DFT results

| Crystal | System | Method | Remark | Result |
|---|---|---|---|---|
| transition state of the gas-phase ligand exchange Ir(EtCp)(chd) + Al(CH3)3 → Ir(CH3)(chd) + Al(EtCp)(CH3)2 | singlet path, step 1 of 2; chd: 1,3-cyclohexadiene | ωB97X-D3(BJ) | - | imaginary frequency ν‡ (absolute value) 140 cm^-1; r_Ir–Al (extra reactant–reactant bond) 2.91 Å; Ir–Al Mayer BO (additional inter-reactant bond) 0.14; Hirshfeld charge of the first reactant fragment 0.25 e |
| the transition state of the gas-phase reaction Hf(CH3)2Cp2 + cyclo[OSiH2OSiH2OSiH2] → Hf(OSiH2OSiH2OSiH2(cyclo[CHCHCHCHCH]))(CH3)2Cp | singlet path; second reactant: a molecular model of a siloxane ring of three Si; surface modeled: silica | ωB97X-D3(BJ) | another of the model's groups binds in the highest saddle, which may lie too low | imaginary frequency ν‡ (absolute value) 124 cm^-1; r_Hf–Si (extra reactant–reactant bond) 2.98 Å; Hf–Si Mayer BO (additional inter-reactant bond) 0.19; r_Hf–H (extra reactant–reactant bond) 2.26 Å; Hf–H Mayer BO (additional inter-reactant bond) 0.17; r_C–Si (extra reactant–reactant bond) 2.50 Å |
| transition state of the gas-phase reaction Ru(C2H5)Cp(CO) + Si(OOH)(OSiH3)3 → RuH(OOSi(OSiH3)3)(C2H5)Cp(CO) | singlet path; second reactant: a molecular model of a hydroperoxide; surface modeled: silica | ωB97X-D3(BJ) | - | imaginary frequency ν‡ (absolute value) 1066 cm^-1; Hirshfeld charge of the first reactant fragment 0.22 e |
| transition state for MoOCl$_{4}$ + SiH(OSiH$_{3}$)$_{3}$ → MoH(O)Cl$_{3}$ + SiCl(OSiH$_{3}$)$_{3}$ in the gas phase | singlet path; second reactant: a molecular model of a hydride; surface modeled: silica | ωB97X-D3(BJ) | - | imaginary frequency ν‡ (absolute value) 116 cm^-1; r_Mo–Si (extra reactant–reactant bond) 3.13 Å; Mo–Si Mayer BO (additional inter-reactant bond) 0.23; Hirshfeld charge of the first reactant fragment 0.09 e |
| transition state of the gas-phase silylation Ni(acac)2 + SiH4 → Ni(SiH3)(acac) + Hacac | triplet path; Hacac: acetylacetone (enol), acac: acetylacetonate | ωB97X-V | - | imaginary frequency ν‡ (absolute value) 895 cm^-1; r_Ni–H (extra reactant–reactant bond) 1.80 Å; Ni–H Mayer BO (additional inter-reactant bond) 0.18; Hirshfeld charge of the first reactant fragment 0.07 e; α minus β electron population on the first reactant's atoms 1.83 |
| TS for gas-phase activation of H$_{2}$ by RhCl(CO)$_{2}$ via oxidative addition to form RhH$_{2}$Cl(CO)$_{2}$ | step 2 of the 2-step singlet mechanism | ωB97X-D3(BJ) | - | imaginary frequency ν‡ (absolute value) 301 cm^-1; Hirshfeld charge of the first reactant fragment 0.05 e |
| transition state for the gas-phase ligand-exchange reaction WCl$_{6}$ + Zn(C$_{2}$H$_{5}$)$_{2}$ → W(C$_{2}$H$_{5}$)Cl$_{5}$ + Zn(C$_{2}$H$_{5}$)Cl | along the singlet reaction coordinate | ωB97X-V | - | imaginary frequency ν‡ (absolute value) 106 cm^-1; r_W–Zn (extra reactant–reactant bond) 3.15 Å; W–Zn Mayer BO (additional inter-reactant bond) 0.14; Hirshfeld charge of the first reactant fragment 0.01 e |
| the transition state of the gas-phase reaction MoF6 + Si(NH2)(OSiH3)3 → Mo(NHSi(OSiH3)3)F5 + HF | singlet path; second reactant: a molecular model of an amino group on oxide; surface modeled: silicon oxynitride | ωB97X-D3(BJ) | - | imaginary frequency ν‡ (absolute value) 272 cm^-1; Hirshfeld charge of the first reactant fragment -0.03 e |
| TS for gas-phase activation of CH$_{4}$ by Ru(CO)$_{3}$ via oxidative addition to form RuH(CH$_{3}$)(CO)$_{3}$ | along the singlet reaction coordinate | ωB97X-D3(BJ) | - | imaginary frequency ν‡ (absolute value) 1018 cm^-1; Hirshfeld charge of the first reactant fragment 0.08 e |
| transition state of the gas-phase ligand exchange Ru(CH3)Cp(CO)2 + AlH3 → RuHCp(CO)2 + AlH2(CH3) | along the singlet reaction coordinate | ωB97X-D3(BJ) | - | imaginary frequency ν‡ (absolute value) 479 cm^-1; r_Ru–Al (extra reactant–reactant bond) 2.97 Å; Ru–Al Mayer BO (additional inter-reactant bond) 0.22; Hirshfeld charge of the first reactant fragment 0.38 e |
| the transition state of the gas-phase protolysis IrF6 + CH3CH(CH3)OH → Ir(CH3CH(CH3)O)F5 + HF | quartet path | ωB97X-D3(BJ) | - | imaginary frequency ν‡ (absolute value) 148 cm^-1; Hirshfeld charge of the first reactant fragment -0.38 e; α minus β electron population on the first reactant's atoms 1.98 |
| the transition state of the gas-phase reaction CoCp(CO) + HOSiH2OSiH2OH → CoH(OSiH2OSiH2OH)Cp(CO) | triplet path; second reactant: a molecular model of a pair of neighbouring silanols; surface modeled: silica | ωB97X-D3(BJ) | - | imaginary frequency ν‡ (absolute value) 730 cm^-1; r_Co–O (extra reactant–reactant bond) 2.47 Å; Co–O Mayer BO (additional inter-reactant bond) 0.18; Hirshfeld charge of the first reactant fragment 0.28 e; α minus β electron population on the first reactant's atoms 2.02 |
| transition state of the gas-phase silylation ScCp2Cl + SiH4 → Sc(SiH3)Cp2 + HCl | along the singlet reaction coordinate | ωB97X-D3(BJ) | - | imaginary frequency ν‡ (absolute value) 369 cm^-1; Hirshfeld charge of the first reactant fragment 0.16 e |
| transition state for the gas-phase ligand-exchange reaction WCl$_{5}$ + SiH(CH$_{3}$)$_{3}$ → WHCl$_{4}$ + SiCl(CH$_{3}$)$_{3}$ | doublet-state reaction | ωB97X-D3(BJ) | - | imaginary frequency ν‡ (absolute value) 150 cm^-1; r_W–Si (extra reactant–reactant bond) 3.23 Å; W–Si Mayer BO (additional inter-reactant bond) 0.15; Hirshfeld charge of the first reactant fragment -0.14 e; α minus β electron population on the first reactant's atoms 1.00 |
| transition state of the gas-phase addition Ta((CH3)3CN)(N(CH3)2)3 + NH3 → Ta((CH3)3CNH)(N(CH3)2)3(NH2) | along the singlet reaction coordinate | ωB97X-D3(BJ) | - | imaginary frequency ν‡ (absolute value) 1589 cm^-1; r_Ta–H (extra reactant–reactant bond) 2.16 Å; Ta–H Mayer BO (additional inter-reactant bond) 0.15; Hirshfeld charge of the first reactant fragment 0.08 e |
| transition state of the gas-phase addition Ta((CH3)3CN)(N(CH3)2)3 + H2O → Ta((CH3)3CNH)(N(CH3)2)3(OH) | along the singlet reaction coordinate | ωB97X-D3(BJ) | - | imaginary frequency ν‡ (absolute value) 1423 cm^-1; Hirshfeld charge of the first reactant fragment 0.09 e |
| transition state of the gas-phase reaction Hf(CH3O)3Cp + HOSiH2OSiH2OH → Hf(OSiH2OSiH2OH)(CH3O)3 + CpH | singlet path, step 1 of 2; path: direct proton transfer from the second OH; second reactant: a molecular model of a pair of neighbouring silanols; surface modeled: silica | ωB97X-D3(BJ) | - | imaginary frequency ν‡ (absolute value) 1244 cm^-1; r_Hf–O (extra reactant–reactant bond) 2.16 Å; Hf–O Mayer BO (additional inter-reactant bond) 0.53; Hirshfeld charge of the first reactant fragment 0.00 e |
| transition state of the gas-phase oxidative addition RhCp + CH3CH2I → Rh(C2H5)CpI | triplet pathway | ωB97X-D3(BJ) | - | imaginary frequency ν‡ (absolute value) 237 cm^-1; r_Rh–H (extra reactant–reactant bond) 1.94 Å; Rh–H Mayer BO (additional inter-reactant bond) 0.14; Hirshfeld charge of the first reactant fragment -0.05 e; α minus β electron population on the first reactant's atoms 1.65 |
| transition state of the gas-phase protolysis Cu(iPr-amd) + N2H4 → Cu(NH2NH) + HiPr-amd | singlet path; HiPr-amd: N,N'-diisopropylacetamidine, iPr-amd: N,N'-diisopropylacetamidinate | ωB97X-D3(BJ) | - | imaginary frequency ν‡ (absolute value) 1277 cm^-1; Hirshfeld charge of the first reactant fragment 0.14 e |
| the transition state of the gas-phase reaction SiCl3(CH2CH2CH3) + cyclo[NHSiH2NHSiH2] → SiCl2(CH2CH2CH3)(cyclo[NSiH2NHSiH2]) + HCl | singlet path; second reactant: a molecular model of a silazane ring of two Si; surface modeled: silicon nitride | ωB97X-D3(BJ) | - | imaginary frequency ν‡ (absolute value) 127 cm^-1; Hirshfeld charge of the first reactant fragment -0.28 e |
| gas-phase transition state leading from WCl$_{5}$ and cyclic CH$_{2}$SiH$_{2}$CH$_{2}$SiH$_{2}$ to W(CH$_{2}$SiH$_{2}$CH$_{2}$SiH$_{2}$Cl)Cl$_{4}$ | doublet path; second reactant: a molecular model of a carbosilane ring of two Si; surface modeled: a low-k organosilicate | ωB97X-V | - | imaginary frequency ν‡ (absolute value) 253 cm^-1; r_Cl–Si (extra reactant–reactant bond) 2.55 Å; Cl–Si Mayer BO (additional inter-reactant bond) 0.42; Hirshfeld charge of the first reactant fragment -0.10 e; α minus β electron population on the first reactant's atoms 0.99 |
| transition state of the gas-phase ligand exchange Cu(dmap)2 + Si2H6 → CuH(dmap) + CH3N(CH3)CH2CH(CH3)OSiH2SiH3 | doublet path; dmap: 1-dimethylamino-2-propoxide | ωB97X-D3(BJ) | - | imaginary frequency ν‡ (absolute value) 74 cm^-1; r_Cu–Si (extra reactant–reactant bond) 2.83 Å; Cu–Si Mayer BO (additional inter-reactant bond) 0.16; Hirshfeld charge of the first reactant fragment 0.33 e; α minus β electron population on the first reactant's atoms 0.97 |
| transition state of the gas-phase reaction HfCpCl3 + Si(OH)(NH2)3 → Hf(OSi(NH2)3)CpCl2 + HCl | singlet path; second reactant: a molecular model of a silanol on nitride; surface modeled: silicon nitride | ωB97X-D3(BJ) | another of the model's groups binds in the highest saddle, which may lie too low | imaginary frequency ν‡ (absolute value) 115 cm^-1; r_Hf–N (extra reactant–reactant bond) 2.37 Å; Hf–N Mayer BO (additional inter-reactant bond) 0.45; Hirshfeld charge of the first reactant fragment -0.07 e |
| transition state of the gas-phase protolysis Mo(CH2CHCH2)Cp(CO)2 + HCl → MoCpCl(CO)2 + CH3CHCH2 | step 2 of the 2-step singlet mechanism | ωB97X-D3(BJ) | - | imaginary frequency ν‡ (absolute value) 62 cm^-1; r_Mo–H (extra reactant–reactant bond) 2.06 Å; Mo–H Mayer BO (additional inter-reactant bond) 0.20; r_C–Cl (extra reactant–reactant bond) 2.73 Å; C–Cl Mayer BO (additional inter-reactant bond) 0.14; Hirshfeld charge of the first reactant fragment 0.54 e |
| TS of the silylation SiH$_{2}$I$_{2}$(g) + Si$_{2}$H$_{6}$(g) → SiH$_{3}$SiHI$_{2}$(g) + SiH$_{4}$(g) | along the singlet reaction coordinate | ωB97X-D3(BJ) | - | imaginary frequency ν‡ (absolute value) 269 cm^-1; Si–Si distance (additional bond between the reactants) 2.49 Å; Mayer bond order of the additional Si–Si bond between the two reactants 0.51; Hirshfeld charge of the first reactant fragment -0.12 e |